DFT results

Crystal; Case; Theory; Remark; Result
bare Ag(111); ordered monolayer of the carboxylic acid C11H5F17O2 (R-COOH → RCOO* + ½ H2, R = 1H,1H,2H,2H-perfluorodecyl); rev-vdW-DF2; "not checked against measurements; a small difference, which magnifies errors"; "ΔE per added molecule (2.32 → 2.78 molecules/nm², ΔE < 0 favorable) -1.2 eV; ΔE per added molecule (2.78 → 3.47 molecules/nm², ΔE < 0 favorable) -1.1 eV"
bare rutile SnO2(110); ordered monolayer of the phosphonic acid C4H11O3P (R-PO(OH)2 → RPO3H* + H*, R = butyl, H* on a surface anion); r2SCAN+rVV10 on rev-vdW-DF2 geometries; "not checked against measurements; sensitive to the slab's thickness; a small difference, which magnifies errors; at one density or more, not every molecule is bonded to the surface; at one density or more, protons moved, so the layer isn't quite the equation's product; at one density or more, a proton has passed between the heads, so the equation gives their average form"; ΔE per added molecule (3.11 → 4.66 molecules/nm², ΔE < 0 favorable) -1.5 eV
bare hexagonal La2O3(0001); ordered monolayer of the alcohol C10H5F17O (R-OH → RO* + H*, R = 1H,1H,2H,2H-perfluorodecyl, H* on a surface anion); rev-vdW-DF2; "not checked against measurements; a small difference, which magnifies errors; at one density or more, includes a rearrangement of the surface"; "ΔE per added molecule (2.49 → 2.99 molecules/nm², ΔE < 0 favorable) -2.6 eV; ΔE per added molecule (2.99 → 3.74 molecules/nm², ΔE < 0 favorable) -1.8 eV"
clean β-Ga2O3(010); ordered monolayer of the phosphonic acid C12H27O3P (R-PO(OH)2 → RPO3H* + H*, R = dodecyl, H* on a surface anion); r2SCAN+rVV10 on rev-vdW-DF2 geometries; "not checked against measurements; the uncoated surface has a lower, rebuilt form; a small difference, which magnifies errors; at one density or more, protons moved, so the layer isn't quite the equation's product; at one density or more, includes a rearrangement of the surface"; "ΔE per added molecule (1.46 → 2.91 molecules/nm², ΔE < 0 favorable) -4.7 eV; ΔE per added molecule (2.91 → 4.37 molecules/nm², ΔE < 0 favorable) -3.3 eV"
Pd(111) (clean surface); ordered monolayer of the phosphonic acid C8H19O3P (R-PO(OH)2 → RPO3H* + ½ H2, R = octyl); r2SCAN+rVV10 on rev-vdW-DF2 geometries; "not checked against measurements; r2SCAN+rVV10's magnetism here may be an artefact; a small difference, which magnifies errors"; ΔE per added molecule (4.36 → 5.09 molecules/nm², ΔE < 0 favorable) -1.2 eV
Ni(111) (clean surface); ordered monolayer of C6H6O (R-OH → RO* + ½ H2, R = phenyl); BEEF-vdW on rev-vdW-DF2 geometries; "not checked against measurements; a small difference, which magnifies errors; at one density or more, a ring has leant over, and binds through its carbons"; "ΔE per added molecule (3.21 → 3.85 molecules/nm², ΔE < 0 favorable) -2.4 eV; ΔE per added molecule (3.85 → 4.81 molecules/nm², ΔE < 0 favorable) -0.4 eV"
Ru(10-10) (clean surface); ordered monolayer of the thiol C4H10S (R-SH → RS* + ½ H2, R = butyl); r2SCAN+rVV10 on rev-vdW-DF2 geometries; "not checked against measurements; a small difference, which magnifies errors"; ΔE per added molecule (3.49 → 4.36 molecules/nm², ΔE < 0 favorable) -2.8 eV
pristine (110) face of RuAl; ordered monolayer of the phosphonic acid C6H7O3P (R-PO(OH)2 → RPO3* + H2, R = phenyl); optB88-vdW on rev-vdW-DF2 geometries; "not checked against measurements; r2SCAN+rVV10's magnetism here may be an artefact; a small difference, which magnifies errors; at one density or more, the molecules pull a cation off the surface, and may etch it"; ΔE per added molecule (3.19 → 3.99 molecules/nm², ΔE < 0 favorable) 0.3 eV
unpassivated (110) face of rutile-structured TiO2; ordered monolayer of the carboxylic acid C12H24O3 (R-COOH → RCOO* + H*, R = 11-hydroxyundecyl, H* on a surface anion); optB88-vdW on rev-vdW-DF2 geometries; "not checked against measurements; sensitive to the slab's thickness; a small difference, which magnifies errors; at one density or more, not every molecule is bonded to the surface; at one density or more, protons moved, so the layer isn't quite the equation's product"; ΔE per added molecule (3.49 → 5.23 molecules/nm², ΔE < 0 favorable) -2.4 eV
Rh(111) (clean surface); ordered monolayer of the phosphonic acid C6H7O3P (R-PO(OH)2 → RPO3H* + ½ H2, R = phenyl); optB88-vdW on rev-vdW-DF2 geometries; "not checked against measurements; a small difference, which magnifies errors"; "ΔE per added molecule (3.22 → 4.02 molecules/nm², ΔE < 0 favorable) -2.7 eV; ΔE per added molecule (4.02 → 4.60 molecules/nm², ΔE < 0 favorable) -1.1 eV"
diamond(111), with one H on each top C atom; ordered monolayer of the alkyne C10H18 (C-H* + R-C≡CH → C-CH=CHR*, R = octyl); rev-vdW-DF2; "not checked against measurements; a small difference, which magnifies errors"; "ΔE per added molecule (3.65 → 4.56 molecules/nm², ΔE < 0 favorable) -1.9 eV; ΔE per added molecule (4.56 → 5.21 molecules/nm², ΔE < 0 favorable) -1.8 eV"
clean wurtzite ZnO(10-10); ordered monolayer of the sulfonic acid C18H38O3S (R-SO3H → RSO3* + H*, R = octadecyl, H* on a surface anion); rev-vdW-DF2; "not checked against measurements; a small difference, which magnifies errors"; "ΔE per added molecule (2.39 → 2.98 molecules/nm², ΔE < 0 favorable) -4.2 eV; ΔE per added molecule (2.98 → 3.98 molecules/nm², ΔE < 0 favorable) -3.6 eV"
pristine (110) face of RuO2; ordered monolayer of the thiol C4H10S (R-SH → RS* + H*, R = butyl, H* on a surface anion); BEEF-vdW on rev-vdW-DF2 geometries; "not checked against measurements; r2SCAN+rVV10's magnetism here may be an artefact; a small difference, which magnifies errors; at one density or more, without spin, though the layer may be magnetic"; "ΔE per added molecule (2.55 → 3.40 molecules/nm², ΔE < 0 favorable) -1.2 eV; ΔE per added molecule (3.40 → 5.10 molecules/nm², ΔE < 0 favorable) -1.2 eV"
adsorbate-free monoclinic WO3(001) surface; ordered monolayer of the phosphonic acid C6H6F9O3P (R-PO(OH)2 → RPO3H* + H*, R = 1H,1H,2H,2H-perfluorohexyl, H* on a surface anion); r2SCAN+rVV10 on rev-vdW-DF2 geometries; "not checked against measurements; a small difference, which magnifies errors; at one density or more, protons moved, so the layer isn't quite the equation's product"; ΔE per added molecule (1.84 → 3.69 molecules/nm², ΔE < 0 favorable) -2.5 eV
OH-saturated 4H-SiC(0001), each outermost Si carrying one OH; ordered monolayer of the silanetriol C10H7F17O3Si (O-H* + R-Si(OH)3 → O-Si(OH)2R* + H2O, R = 1H,1H,2H,2H-perfluorodecyl); r2SCAN+rVV10 on rev-vdW-DF2 geometries; "not checked against measurements; on the hexagonally stacked one of this polytype's two terraces; the silanes aren't cross-linked; a small difference, which magnifies errors; at one density or more, the reference surface relaxed to a lower form"; "ΔE per added molecule (2.44 → 3.05 molecules/nm², ΔE < 0 favorable) -0.6 eV; ΔE per added molecule (3.05 → 3.49 molecules/nm², ΔE < 0 favorable) -1.2 eV"
adsorbate-free monoclinic ZrO2(-111) surface; ordered monolayer of the thiol C6HF5S (R-SH → RS* + H*, R = pentafluorophenyl, H* on a surface anion); rev-vdW-DF2; "not checked against measurements; a small difference, which magnifies errors"; ΔE per added molecule (2.25 → 3.38 molecules/nm², ΔE < 0 favorable) -0.7 eV